Calculated properties

* wurtzite ZnO (P63mc), Mg on Zn's site next to Si on Zn's site, charge +2: r2SCAN (remark: such values missed their lab check, which had only other elements) initial-state Zn 2p core-level binding-energy shift relative to the perfect crystal, averaged over 2 atoms 2.8 Å from the defect center 1.10 eV, initial-state Zn 2p core-level binding-energy shift relative to the perfect crystal, averaged over 2 atoms 2.9 Å from the defect center 1.15 eV, initial-state Zn 2p core-level binding-energy shift relative to the perfect crystal, averaged over 2 atoms 4.3 Å from the defect center 0.57 eV, initial-state Zn 2p core-level binding-energy shift relative to the perfect crystal, averaged over 2 atoms 4.6 Å from the defect center 0.56 eV